crystal; space group; case; method; remark; result
(101) surface of α-cristobalite SiO2 with a single-silanol density of 4.9 nm⁻²; -; "N atom (in a molecule with no bond to the surface; bonded to 2 H and N; accepting an H bond from O) of intact adsorbed MeNHNH2, coverage 0.61 per nm²"; r2SCAN ΔSCF on r2SCAN+rVV10 geometries; not checked against measurements; "core-level N 1s binding-energy shift (relative to N bonded to 2 H and N in gaseous MeNHNH2) 0.76 eV; initial-state part of the N 1s shift (relative to N bonded to 2 H and N in gaseous MeNHNH2) 1.71 eV; final-state (screening) part of the N 1s shift (relative to N bonded to 2 H and N in gaseous MeNHNH2) -0.95 eV"
GaN(0001), with OH on three in four of the top Ga atoms and H2O on the rest; -; "N atom (in C6H8N, which has no bond to the surface; bonded to 3 H and C; donating 3 H bonds to O) of reacted aniline (turned into C6H8N (with H from the slab, with no bond to the surface)), coverage 0.95 per nm²"; HSE06 ΔSCF on r2SCAN+rVV10 geometries; "not checked against measurements; the slab has an unscreened polarization field; the surface is metastable, as it has a lower form; other products may be lower"; core-level N 1s binding-energy shift (relative to N bonded to 2 H and C in gaseous aniline) 0.36 eV
β-Si3N4(0001) surface with 6.0 NH2 and 6.0 NH groups per nm²; -; "N atom (in Cl3H5HfN3Ti; bonded to 2 H and Hf; donating an H bond to N) of the adsorbed product of the step Hf-N-H* + TiCl4 → Hf-N-TiCl3* + HCl (earlier: HfCl4 binds at N-H and loses Cl as HCl, then NH3 replaces the grafted group's Cl with NH2, releasing HCl (three times)), coverage 0.67 per nm²"; PBEsol ΔSCF on r2SCAN+rVV10 geometries; "not checked against measurements; the product may have lower forms"; core-level N 1s binding-energy shift (relative to N bonded to 3 H in gaseous NH3) -4.45 eV
h-boron nitride; -; N–N defect pair (N_B–N_B), at the measured lattice, charge 0, atom: N with 3 B at 1.44 Å, 3.1 Å from the defect; r2SCAN ΔSCF; such values missed their lab check; "core-level N 1s binding-energy shift (relative to the perfect crystal) -0.23 eV; initial-state part of the N 1s shift (relative to the perfect crystal) -0.23 eV; final-state (screening) part of the N 1s shift (relative to the perfect crystal) 0.00 eV"
OH-terminated amorphous Al2O3 (7.2 OH nm⁻²); -; "N atom (in C12H33N4Zr; bonded to H, 2 C and Zr; donating an H bond to O) of reacted Zr(NEtMe)4 (turned into C12H33N4Zr (with H from the slab, on O)), coverage 0.45 per nm²"; HSE06 ΔSCF on r2SCAN+rVV10 geometries; "not checked against measurements; one small patch, and a learned potential made the glass; the surface is metastable, as it has a lower form; other products may be lower"; core-level N 1s binding-energy shift (relative to N bonded to 2 C and Zr in gaseous Zr(NEtMe)4) 2.10 eV
OH-terminated amorphous HfO2 (6.7 OH nm⁻²); -; "N atom (bonded to 2 C and Ta; one of 4 alike) of intact adsorbed Ta(NMe2)5, coverage 0.84 per nm²"; HSE06 ΔSCF on r2SCAN+rVV10 geometries; "not checked against measurements; one small patch, and a learned potential made the glass; a bond of the surface opens"; core-level N 1s binding-energy shift (relative to N bonded to 2 C and Ta in gaseous Ta(NMe2)5, a mean over 5 such atoms) -0.49 eV
dimerized Si(100) (2×1) with a monolayer of F, one on each dimer atom; -; "N atom (in C2H6N; bonded to 2 C, and to Si of the surface) of reacted ZrCp(NMe2)3 (split into C9H17FN2Zr (with F from the slab, on F) and C2H6N (on Si)), coverage 0.85 per nm²"; PBEsol ΔSCF on r2SCAN+rVV10 geometries; "not checked against measurements; other products may be lower"; core-level N 1s binding-energy shift (relative to N bonded to 2 C and Zr in gaseous ZrCp(NMe2)3, a mean over 3 such atoms) 1.12 eV
w-aluminium nitride; -; Al-on-N antisite (Al_N), charge +4, atom: N with 5 Al at 1.93 to 2.07 Å, 2.1 Å from the defect; PBEsol ΔSCF on r2SCAN geometries; "such values missed their lab check; metastable, as the same atoms form a lower defect"; core-level N 1s binding-energy shift (relative to the perfect crystal) 2.57 eV
clean Cu(100); -; "N atom (in H3N2; bonded to 2 H and N, and to Cu of the surface) of the adsorbed product of the step N2H4 → NHNH2* + H* (N2H4 dissociates at a bond to H), coverage 0.99 per nm²"; RPBE ΔSCF on r2SCAN+rVV10 geometries; "not checked against measurements; the product may have lower forms"; core-level N 1s binding-energy shift (relative to N bonded to 2 H and N in gaseous N2H4, after adding the adsorbate-free surface's work function) -1.21 eV
slab of GaN with Si3N4-covered polar faces; -; "N atom (bonded to 4 Si at 1.78 to 1.96 Å; 2.1 Å from the defect's centre; 4.1 Å into the amorphous Si3N4 from the interface at the N face (000-1) of GaN) at an N vacancy (charge +3; 4.0 Å into the amorphous Si3N4 from the interface at the N face (000-1) of GaN) in a stack"; r2SCAN ΔSCF on HSE06 geometries; "atoms' shifts narrowly missed their lab check; one small model of the interface; includes this model's interface dipole"; core-level N 1s binding-energy shift (relative to the mean line inside the GaN without the defect) 2.53 eV
MgO; Fm-3m; B on Mg's site next to N on O's site, charge -2, atom: N with 1 B at 1.34 Å and 5 Mg at 2.07 to 2.18 Å, part of the defect; PBEsol ΔSCF on r2SCAN geometries; such values missed their lab check; core-level N 1s binding-energy shift (relative to N on O's site at charge -1) 1.62 eV
bare monoclinic ZrO2(-111); -; "N atom (bonded to 2 C and Hf, and to Zr of the surface; one of 2 alike) of intact adsorbed HfCp(NMe2)3, coverage 0.75 per nm²"; r2SCAN ΔSCF on r2SCAN+rVV10 geometries; not checked against measurements; "core-level N 1s binding-energy shift (relative to N bonded to 2 C and Hf in gaseous HfCp(NMe2)3, a mean over 3 such atoms) -0.09 eV; initial-state part of the N 1s shift (relative to N bonded to 2 C and Hf in gaseous HfCp(NMe2)3, a mean over 3 such atoms) 1.02 eV; final-state (screening) part of the N 1s shift (relative to N bonded to 2 C and Hf in gaseous HfCp(NMe2)3, a mean over 3 such atoms) -1.11 eV"
bare RuAl(110) surface; -; "N atom (bonded to 2 C and Ta, and to Ru of the surface; one of 2 alike) of intact adsorbed Ta(NMe2)5, coverage 1.00 per nm²"; r2SCAN ΔSCF on r2SCAN+rVV10 geometries; "not checked against measurements; at best metastable, as a reacted form is lower"; "core-level N 1s binding-energy shift (relative to N bonded to 2 C and Ta in gaseous Ta(NMe2)5, a mean over 5 such atoms, after adding the adsorbate-free surface's work function) 0.37 eV; initial-state part of the N 1s shift (relative to N bonded to 2 C and Ta in gaseous Ta(NMe2)5, a mean over 5 such atoms, after adding the adsorbate-free surface's work function) 2.50 eV; final-state (screening) part of the N 1s shift (relative to N bonded to 2 C and Ta in gaseous Ta(NMe2)5, a mean over 5 such atoms, after adding the adsorbate-free surface's work function) -2.13 eV"